Simulation summary

When the band of the O-H stretch of weakly hydrogen-bonded OH bonded to Hf and Si (one mode per cell) at the reacting site after the step O-HfCl3* + H2S → O-HfCl2(SH)* + HCl (earlier: HfCl4 binds at O-H and loses Cl as HCl) on hydroxylated (101) face of α-cristobalite SiO2 with 4.9 OH nm⁻² present as single silanols (1.6 nm² surface cell) is calculated with DFT (PBEsol) (remark: not checked against measurements; the product may have lower forms; rough, from few k-points), the infrared intensity (per cell, summed over both in-plane directions) is 620 km/mol.

When the band of the rock of SiH3 bonded to Si (mixed with the antisymmetric Si-C stretch of C bonded to four Si; rock of SiH2 bonded to C and Si; the higher in wavenumber of 2 such; one mode per cell) at the reacting site after the step Si2H6(g) → Si2H5* + H* (at the two atoms of one dimer (bare Si and bare C)) on bare Si(001) slab with the (2×1) reconstruction (2.4 nm² surface cell) is calculated with DFT (PBEsol) (remark: not checked against measurements; the product may have lower forms; less sure, as it couples to atoms that were held; rough, from few k-points), the infrared intensity (per cell, summed over both in-plane directions) is 230 km/mol.